Calculated properties

When SiCl4 adsorbed on Ni/Si-terminated NiSi(111) precovered with 1.9 dmap per nm² (1.54 nm² cell, dmap: 1-dimethylamino-2-propoxide) is calculated with RPBE//rev-vdW-DF2 (remark: the same calculation in rev-vdW-DF2 missed its lab check on clean surfaces; the layer has a lower arrangement that the search missed), the adsorption energy E_ads (negative = bound) is 0.35 eV. When an In atom (with a share of the trapped electrons; neighbours O at 2.11, 2.15, 2.17 and 2.23 Å; nearest metal In at 2.93 Å; 2.76 Å from the defect) at interstitial H (charge -1; as a hydroxyl; nearest metals In at 2.5 Å, In at 2.7 Å, In at 2.8 Å, Ga at 2.8 Å and Ga at 2.9 Å) in In-Ga-Zn oxide (amorphous, 10:1:1 metal atomic ratio) is calculated with LAK ΔSCF on r2SCAN geometries (remark: not checked against measurements; a learned potential made the glass; it may ionize in a larger cell; metals trap two of the electrons, and in HSE06 such forms are almost never as stable as charge +1; without the cell's charged background, about 0.2 eV higher per unit of positive charge), the XPS chemical shift ΔE_b of the In 3d level relative to its mean in the defect-free film is -0.37 eV. When the elementary step MoO2Cl2* → MoO2Cl* + Cl* on the Si termination of tetragonal MoSi2(112) at 7.3 nm⁻² H precoverage (slab cell with a surface area of 1.24 nm²) is calculated with harmonic transition-state theory on rev-vdW-DF2 (remark: this method missed its lab check on clean surfaces' barriers; the surface itself rearranges; the layer rearranges into a higher form than its reference, and a lower one may exist; may be too fast, as any rise to the separated fragments isn't counted), the log10 of the reactive uptake coefficient at 300 °C, excluding site blocking by the layer is 0.0. We ran HSE06-D3(BJ) on r2SCAN+rVV10 geometries on a PtSSe/SnS2 van der Waals bilayer sliding from AbC AbC to AbC BcA stacking, upper PtSSe layer with Se facing SnS2, S facing vacuum and Pt in between (anion positions in capital letters, lowest plane first, strained to remove the lattice mismatch) (remark: not checked against measurements) and found that its change in electrostatic potential difference across the slab (vacuum above minus vacuum below) is 76.9 mV and its switchable P_2D (half the absolute change in vertical dipole per area) is 0.341 pC/m.